Calculated properties

## MgZrZn (P4/nmm, no. 129)
PBEsol results
bulk modulus B: 70 GPa

## FeNi2Te4 (C2/m, no. 12), under an applied pressure of 10 GPa
HSE06 results
theoretical VBM–CBM gap: 0.0 eV

## TiMnTe4 (P-3m1, no. 164), under an applied pressure of 1.5 GPa
r2SCAN+rVV10 results
theoretical VBM–CBM gap: 0.0 eV

## ScAuTe2 (R-3m, no. 166)
r2SCAN results
formation enthalpy: -0.8 eV/atom

## Mg2ZnBi2 (P3m1, no. 156)
PBEsol results
bulk modulus B: 42 GPa

## Ga3PAsSb (P3m1, no. 156)
WC results
electronic density of states near the Fermi level (within about 0.2 eV): 0.033 states/eV per atom

## CuIrGa2 (Fm-3m, no. 225)
PBEsol results
electronic density of states near the Fermi level (within about 0.2 eV): 0.405 states/eV per atom
average Fermi velocity: 7.764 10⁵ m/s
C11: 173.8 GPa
C12: 181.0 GPa
C44: 56.02 GPa

## Ga2Al2N3P (P3m1, no. 156), +0.8% biaxial strain parallel to (0001)
PET-OMat-S (machine-learned potential) results
E(ε) − E(0): 1.352 meV/atom
mean in-plane stress σ∥ (positive = tensile): 2.055 GPa

## CaPtSiN (P4/nmm, no. 129)
LDA results
formation enthalpy: -1.2 eV/atom

## ordered Cd0.4Hg0.6S0.6Se0.4 (Imm2, no. 44), -1.2% biaxial strain parallel to (001)
PET-OMat-S (machine-learned potential) results
lowest zone-center optical phonon frequency (negative if imaginary): 22.23 1/cm

## BaAu2P4 (Fddd, no. 70), +1% biaxial strain parallel to (010)
LDA results
remark: doubtful: the gap is so narrow that the bands may be crossed or inverted
theoretical VBM–CBM gap: 0.1 eV

## MgPtNiZn (I-4m2, no. 119)
PET-OMat-S (machine-learned potential) results
Hill-averaged shear modulus GH: 53.10 GPa
VRH-averaged elastic modulus E: 140.4 GPa
C11: 183.5 GPa
C12: 96.77 GPa
C13: 116.0 GPa
C33: 157.9 GPa